Simulation summary

Compound & Symmetry & Case & Functional & Incompressibility [GPa] \\
\hline
copper aluminium ditelluride & Pmn2$_{1}$ & - & SG4 & 56 \\
Ru$_{4}$Zr$_{2}$NbGe$_{2}$Si$_{2}$ & Immm & - & PET-OMAD-S (machine-learned potential) & 190 \\
Ba$_{4}$SbTe$_{2}$I & Cmme & - & PET-OMat-S (machine-learned potential) & 25 \\
AlSc$_{4}$YN$_{6}$ & P3m1 & - & hybrid DFT (HSE06) & 213 \\
PbTlBr$_{3}$ & Pm-3m & - & PET-OMAD-S (machine-learned potential) & 23 \\
Ni8PdAu3 & P-6m2 & - & EAM (force field) & 137 \\
PbFBr & Cmcm & started as P21/m & rVV10 & 23 \\
HfAu$_{2}$Rb$_{2}$Te$_{4}$ & C2/m & - & PET-OMat-S (machine-learned potential) & 25 \\
ordered Fe$_{7}$Al$_{0.5}$Ga$_{0.5}$ & Cmmm & - & DFT (PBEsol) & 185 \\
Zn$_{3}$BaSi & P4/nmm & - & DFT (r2SCAN) & 46 \\
Cd$_{4}$Au & I4/m & on the lattice of AuAg4 & DFT (PBEsol) & 178 \\
Ag2 As1 Cl6 K1 & R-3 & - & PET-MAD-S 1.6 (machine-learned potential) & 17 \\
Au$_{2}$Pd$_{6}$Mo & C2/m & - & MACE-MPA-0 (machine-learned potential) & 170 \\
Sr2LaNbO6 & C2/m & - & SevenNet-l3i5+D3(BJ) (machine-learned potential) & 125 \\
NiMnS$_{2}$O$_{8}$ & P-3m1 & - & hybrid DFT (HSE06) & 99 \\
C$_{5}$H$_{6}$N$_{2}$S$_{5}$ & P-1 & - & rVV10 & 14 \\
RbSeO$_{2}$F & P2$_{1}$/m & - & SevenNet-0 (machine-learned potential) & 10 \\
ZnAg$_{2}$Ti$_{2}$F$_{14}$ & C2/m & - & SevenNet-l3i5 (machine-learned potential) & 74 \\
Ru$_{4}$CrV$_{5}$ & P4/mmm & - & DFT (PBEsol) & 271 \\
In$_{6}$Rh$_{4}$Ti$_{3}$Sc$_{3}$ & Amm2 & - & MACE-MPA-0 (machine-learned potential) & 101 \\
InIr$_{7}$ & Fm-3m & - & PET-MAD-S 1.6 (machine-learned potential) & 270 \\
Ni4Ag5 & I4/mmm & on the lattice of Ni4Cu5 & MACE-MPA-0 (machine-learned potential) & 426 \\
β2-UNa$_{2}$F$_{6}$ & - & - & SevenNet-0 (machine-learned potential) & 43 \\
PbAu & P6$_{3}$/mmc & on the lattice of AuSn & optB88-vdW & 91 \\